crystal	case	theory	remark	fraction of drift momentum lost in surface scattering, 1 - p (0 if specular)	surface-scattering contribution to the resistivity–thickness product per surface, thick-film limit, averaged over current directions [μΩ cm nm]	surface-scattering contribution to the resistivity–thickness product per surface, thick-film limit, current along [001] [μΩ cm nm]	surface-scattering contribution to the resistivity–thickness product per surface, thick-film limit, current along [1-10] [μΩ cm nm]	diffuse-scattering cross-section of a single defect [Å²]	rise in ρd above the clean-surface value, normalised to one defect per nm² [μΩ cm nm]
O adatom on CsCl-type RhAl(110), one per surface cell	periodic surface cell of 100 Å²	r2SCAN + Boltzmann transport	this method missed its lab check on pure metals; a wider cell would probably scatter more	0.330	9.35	11.17	7.55	22.9	6.48